Simulation summary

crystal  space group  system  theory  remark  result  experimental value
Sr2OS  R-3m  (11-20) surface, 3.9 Å film  PBE0@PBE  -  theoretical band gap 3.97 eV  -
orthorhombic Ge2Hf  No. 63  -  DFT-PBEsol  -  DOS within ~0.4 eV of E_F 0.278 states/eV per atom  -
tetragonal Al2CoIr(110) slab  No. 123  d_slab = 4.1 Å  CHGNet 0.3.0 (machine-learned potential)  -  specific surface energy 1.21 J/m²  -
orthorhombic Fe5Ni  No. 65  -  DFT (LDA)  -  DOS within ~0.2 eV of E_F 1.264 states/eV per atom; spin polarization near E_F -26.14 %; maximum spin magnetic moment on a single atom 2.547 μB  -
alpha-Hf(10-10) slab  -  d_slab = 5.5 Å  DFT (r2SCAN)  -  electron work function 4.01 eV  Hf (P63/mmc): work function = 3.53 eV (thermal work function, thermionic)
cubic Na2O4W  No. 227  neutral sodium on the tungsten site, pure-element reservoirs, 56-atom supercell  DFT (LDA)  doubtful: it includes the strain energy of another functional's geometry  defect formation energy 15.95 eV  -
monoclinic Ge3Si2Sn(010) slab  No. 8  hydrogen-terminated film, 4.0 Å thick  hybrid DFT (HSE06)  -  theoretical min. direct gap 2.758 eV  -
rhombohedral HfMoW3Zr  No. 160  -  SevenNet-0 (machine-learned potential)  -  v_t (polycrystal) 1.805 km/s; elastic-constant Debye temperature T_D 229.7 K  -
GaAlNAs  R3m  (11-20) surface, 3.5 Å film  PW91  -  electron affinity 3.33 eV  -
trigonal Ge3SiSn2(11-20) slab  No. 156  hydrogen-terminated film, 6.3 Å thick  PBE+D3  doubtful: it includes the strain energy of another functional's geometry  surface formation energy with respect to the bulk and H2 molecules 0.380 J/m²  -
orthorhombic AlGaMgO4  No. 74  neutral aluminum on the gallium site, supercell of 28 atoms  PBE0@PBE  -  theoretical max. energy gap near E_F 6.657 eV; theoretical energy gap between occupied and unoccupied states 6.657 eV  -
orthorhombic HfPtSi2  No. 31  neutral vacant hafnium site, supercell of 32 atoms  DFT-PBEsol  -  DOS within ~0.4 eV of E_F 0.348 states/eV per atom  -
α-quartz O2Si(0001) slab  -  d_slab = 5.5 Å  DFT-PBE  -  theoretical band gap 3.74 eV  bulk O2Si (quartz, P3121): band gap = 9.0 eV (approximate)
monoclinic BiSbSeTe2(010) slab  No. 8  d_slab = 8.5 Å  DFT-PBE  -  ionisation energy 4.72 eV  -
rhombohedral perovskite AlBiO3(11-20) slab  -  d_slab = 5.4 Å  DFT-PBEsol  -  ionisation energy 4.39 eV  -
rhombohedral As3Sn4(10-11) slab  No. 166  d_slab = 7.0 Å  PBE+D3(BJ)  -  electron work function 4.28 eV  -